Computed values

[DFT-PBEsol] Hf5Ru4Zn (space group P4/mmm), (110) surface plane, 9.1 Å thick: work function φ = 4.42 eV
[DFT (LDA)] WRhNi6 (space group I4/mmm), (100) surface plane, 9.1 Å thick (remark: doubtful): work function φ = 4.93 eV
[hybrid DFT (HSE06)] CeCoC2 (space group Cc), (010) surface plane, 13.0 Å thick: work function φ = 2.90 eV
[r2SCAN+SOC] Ca3AuIn3Ge2 (space group P-62m), (10-10) surface plane, 6.3 Å thick: work function φ = 3.50 eV
[DFT (r2SCAN)] Mg3Ga (space group Pm-3m), (111) surface plane, 12.4 Å thick: work function φ = 3.81 eV
[hybrid DFT (HSE06)] Ir8Cu (space group I4/mmm), (110) surface, 17.2 Å film: work function φ = 5.72 eV
[hybrid DFT (HSE06)] Zr3TaSe8, neutral Se vacancy (site 1 of 4) in a sheet, 36-atom cell: work function φ = 5.05 eV
[DFT-PBEsol] Y2AuSi2 (space group P4/mbm), (100) surface plane, 13.6 Å thick: work function φ = 3.10 eV
[hybrid DFT (HSE06)] Y2CoAl (space group P4/mmm), (110) surface plane, 7.2 Å thick: work function φ = 3.73 eV
[DFT (r2SCAN)] PtNi5 (space group P4/mmm), (110) surface, 10.9 Å film: work function φ = 5.04 eV
[vdW-DF3-opt2] HfZr2Se3Te3, Br atom occupying a Te lattice site (site 3 of 3) in a sheet, sublattice concentration 1/9: work function φ = 5.04 eV
[hybrid DFT (HSE06)] Y2Rh2Zn (space group C2/c), (010) surface plane, 8.0 Å thick: work function φ = 3.32 eV
[DFT-PBEsol] ScPdGa (space group P-6m2), (11-20) surface plane, 13.1 Å thick: work function φ = 4.34 eV
[r2SCAN+rVV10] Y4RhNi (space group C2/c), (110) surface plane, 12.4 Å thick: work function φ = 3.36 eV
[SG4] CaMg2Y3 (space group P4/mmm), (110) surface plane, 5.3 Å thick: work function φ = 3.20 eV
[DFT (LDA)] TiTa2Ru4Al, (110) slab, approx. thickness 9 Å, Ir instead of the outermost Al: work function φ = 4.70 eV
[DFT-PBEsol] americium(III) chloride (space group P63/m), (0001) surface plane, 6.2 Å thick (remark: doubtful): work function φ = 6.06 eV
[r2SCAN+rVV10] Ag2WSe4, Ta atom occupying a W lattice site in a sheet, sublattice concentration 1/4: work function φ = 5.73 eV
[hybrid DFT (HSE06)] ScPtAgZn (space group F-43m), (110) surface plane, 4.5 Å thick: work function φ = 3.79 eV
[rev-vdW-DF2] MoNiB2, (001) film, about 13 Å thick (on the ordered crystal's own axes), with Pt for the outermost Ni: work function φ = 5.35 eV
[DFT-PBEsol] marcasite-type platinum dibismuthide, (100) surface plane, 11.2 Å thick: work function φ = 4.38 eV
[DFT (r2SCAN)] IrPt (space group R-3m), (10-11) surface plane, 7.1 Å thick: work function φ = 5.49 eV
[r2SCAN+rVV10] Mn2AlO6 (space group P-31m), (10-10) surface plane, 16.3 Å thick: work function φ = 6.39 eV
[DFT (LDA)] IrCo3Te8 (space group C2/m), nanosheet, 2 layers thick (remark: doubtful): work function φ = 4.96 eV